First-principles data

Calculations on the reaction Ru(dmpd)2* → Ru(CH3C(CH)CHC(CH2)CH3)(dmpd)* + H* on Ru(0001) precovered with 5.0 H per nm² (1.59 nm² cell, dmpd: 2,4-dimethylpentadienyl) with harmonic transition-state theory on optB88-vdW//rev-vdW-DF2 (remark: the same calculation in rev-vdW-DF2 missed its lab check on clean surfaces' barriers; the search may have missed a lower arrangement of the layer; the barrier may be too low, as DFT didn't follow the whole path; no saddle, as the path falls straight to the products; may be too fast, as any rise to the separated fragments isn't counted) yield a log10 of the forward rate coefficient in s⁻¹ at 200 °C of 13.0, a log10 of the forward rate coefficient in s⁻¹ at 300 °C of 13.0 and a log10 of the forward rate coefficient in s⁻¹ at 400 °C of 12.9. Calculations on the reaction Ni(iPr-dad)2* → Ni(CH3CH(CH3)NCHCHNC(CH3)CH3)(iPr-dad)* + H* on Al/Ni-terminated NiAl(110) (iPr-dad: 1,4-diisopropyl-1,4-diazabutadiene) with harmonic transition-state theory on r2SCAN+rVV10//rev-vdW-DF2 (remark: the same calculation in rev-vdW-DF2 missed its lab check on barriers) yield a log10 of the forward rate coefficient in s⁻¹ at 200 °C of 10.9, a log10 of the forward rate coefficient in s⁻¹ at 300 °C of 11.2, a log10 of the forward rate coefficient in s⁻¹ at 400 °C of 11.3, a log10 of the reverse reaction rate per site in s⁻¹ at unit coverages and 300 °C of -2.2 and a log₁₀ of the surface reaction probability per collision from the gas phase at 300 °C of 0.0.